Computed values

With r²SCAN + spin-orbit coupling, we obtain for TlY₃O₆ (R3̄) a spin splitting ΔE_VB of 0.00 meV, a k-linear spin-splitting coefficient of the valence band of 0.00 eV Å, a spin-splitting energy ΔE (CB) of 0.00 meV and a conduction-band spin-splitting coefficient α of 0.00 eV Å.

With r²SCAN + spin-orbit coupling, we obtain for C₁₀H₁₄N₂O₃ (P1̄) a spin splitting ΔE_VB of 0.00 meV, a k-linear spin-splitting coefficient of the valence band of 0.00 eV Å, a spin-splitting energy ΔE (CB) of 0.00 meV and a conduction-band spin-splitting coefficient α of 0.00 eV Å.

Calculations on LiAl2(OH)6Br (P63/mcm) with r²SCAN + spin-orbit coupling yield a spin splitting ΔE_VB of 0.00 meV, a k-linear spin-splitting coefficient of the valence band of 0.00 eV Å, a spin-splitting energy ΔE (CB) of 0.00 meV and a conduction-band spin-splitting coefficient α of 0.00 eV Å.

Calculations on Rb₂K₂PuO₆ (C2/m) with r²SCAN + spin-orbit coupling yield a spin splitting ΔE_VB of 0.00 meV, a k-linear spin-splitting coefficient of the valence band of 0.00 eV Å, a spin-splitting energy ΔE (CB) of 0.00 meV and a conduction-band spin-splitting coefficient α of 0.00 eV Å.

With r²SCAN + spin-orbit coupling, we obtain for cubic CdO₂ (Pa3̄) a spin splitting ΔE_VB of 0.00 meV, a k-linear spin-splitting coefficient of the valence band of 0.00 eV Å, a spin-splitting energy ΔE (CB) of 0.00 meV and a conduction-band spin-splitting coefficient α of 0.00 eV Å.

With r²SCAN + spin-orbit coupling, we obtain for BiInF₆ (R3̄) a spin splitting ΔE_VB of 0.00 meV, a k-linear spin-splitting coefficient of the valence band of 0.00 eV Å, a spin-splitting energy ΔE (CB) of 0.00 meV and a conduction-band spin-splitting coefficient α of 0.00 eV Å.

Calculations on C₁₃H₂₁NaO₄ (P1) with r²SCAN + spin-orbit coupling yield a spin splitting ΔE_VB of 0.00 meV and a spin-splitting energy ΔE (CB) of 0.00 meV.

With r²SCAN + spin-orbit coupling, we obtain for Rb₂PdC₂ (P3̄m1) a spin splitting ΔE_VB of 0.00 meV, a k-linear spin-splitting coefficient of the valence band of 0.00 eV Å, a spin-splitting energy ΔE (CB) of 0.00 meV and a conduction-band spin-splitting coefficient α of 0.00 eV Å.

With r²SCAN + spin-orbit coupling, we obtain for CaLuGaO₄ (Pnma) a spin splitting ΔE_VB of 0.00 meV, a k-linear spin-splitting coefficient of the valence band of 0.00 eV Å, a spin-splitting energy ΔE (CB) of 0.00 meV and a conduction-band spin-splitting coefficient α of 0.00 eV Å.

With r²SCAN + spin-orbit coupling, we obtain for MgZnTe₂ (Cm) a spin splitting ΔE_VB of 0.00 meV, a k-linear spin-splitting coefficient of the valence band of 0.12 eV Å, a spin-splitting energy ΔE (CB) of 0.00 meV and a conduction-band spin-splitting coefficient α of 0.10 eV Å.

Calculations on Rb2NaBiCl6 (P21/c) with r²SCAN + spin-orbit coupling yield a spin splitting ΔE_VB of 0.00 meV, a k-linear spin-splitting coefficient of the valence band of 0.00 eV Å, a spin-splitting energy ΔE (CB) of 0.00 meV and a conduction-band spin-splitting coefficient α of 0.00 eV Å.

With r²SCAN + spin-orbit coupling, we obtain for Cs₆HBr₅ (C2/m) a spin splitting ΔE_VB of 0.00 meV, a k-linear spin-splitting coefficient of the valence band of 0.00 eV Å, a spin-splitting energy ΔE (CB) of 0.00 meV and a conduction-band spin-splitting coefficient α of 0.00 eV Å.

With r²SCAN + spin-orbit coupling, we obtain for HgGa₂O₄ (Fd3̄m) a spin splitting ΔE_VB of 0.00 meV, a k-linear spin-splitting coefficient of the valence band of 0.00 eV Å, a spin-splitting energy ΔE (CB) of 0.00 meV and a conduction-band spin-splitting coefficient α of 0.00 eV Å.

Calculations on NaAuThTe₃ (Cmcm) with r²SCAN + spin-orbit coupling yield a spin splitting ΔE_VB of 0.00 meV, a k-linear spin-splitting coefficient of the valence band of 0.00 eV Å, a spin-splitting energy ΔE (CB) of 0.00 meV and a conduction-band spin-splitting coefficient α of 0.00 eV Å.

With r²SCAN + spin-orbit coupling, we obtain for CsCa(CO3)F (P-62m) a spin splitting ΔE_VB of 0.00 meV and a spin-splitting energy ΔE (CB) of 0.00 meV.

Calculations on NaAcOCl₂ (P4/nmm) with r²SCAN + spin-orbit coupling yield a spin splitting ΔE_VB of 0.00 meV, a k-linear spin-splitting coefficient of the valence band of 0.00 eV Å, a spin-splitting energy ΔE (CB) of 0.00 meV and a conduction-band spin-splitting coefficient α of 0.00 eV Å.

Calculations on Zr₃Pt₃As₄ (I4̄3d) with r²SCAN + spin-orbit coupling yield a spin splitting ΔE_VB of 72 meV and a spin-splitting energy ΔE (CB) of 2 meV.

With r²SCAN + spin-orbit coupling, we obtain for GaTeSe2 (P1) a spin splitting ΔE_VB of 59 meV, a spin-splitting energy ΔE (CB) of 15 meV and a conduction-band spin-splitting coefficient α of 0.20 eV Å.

Calculations on BaGa₂GeSe₆ (C2/c) with r²SCAN + spin-orbit coupling yield a spin splitting ΔE_VB of 0.00 meV, a k-linear spin-splitting coefficient of the valence band of 0.00 eV Å, a spin-splitting energy ΔE (CB) of 0.00 meV and a conduction-band spin-splitting coefficient α of 0.00 eV Å.

With r²SCAN + spin-orbit coupling, we obtain for C15H9N (Fdd2) a spin splitting ΔE_VB of 0.00 meV and a spin-splitting energy ΔE (CB) of 0.00 meV.

Calculations on KVO₂(SeO₄)·H₂O (P2₁/c) with r²SCAN + spin-orbit coupling yield a spin splitting ΔE_VB of 0.00 meV, a k-linear spin-splitting coefficient of the valence band of 0.00 eV Å, a spin-splitting energy ΔE (CB) of 0.00 meV and a conduction-band spin-splitting coefficient α of 0.00 eV Å.

Calculations on K₂ThBr₄Cl₂ (C2/m) with r²SCAN + spin-orbit coupling yield a spin splitting ΔE_VB of 0.00 meV, a k-linear spin-splitting coefficient of the valence band of 0.00 eV Å, a spin-splitting energy ΔE (CB) of 0.00 meV and a conduction-band spin-splitting coefficient α of 0.00 eV Å.

Calculations on FrRbCu₂Te₂ (Cm) with r²SCAN + spin-orbit coupling yield a spin splitting ΔE_VB of 0.00 meV, a spin-splitting energy ΔE (CB) of 1 meV and a conduction-band spin-splitting coefficient α of 0.17 eV Å.

With r²SCAN + spin-orbit coupling, we obtain for BaCaLaSbO₆ (P1̄) a spin splitting ΔE_VB of 0.00 meV, a k-linear spin-splitting coefficient of the valence band of 0.00 eV Å, a spin-splitting energy ΔE (CB) of 0.00 meV and a conduction-band spin-splitting coefficient α of 0.00 eV Å.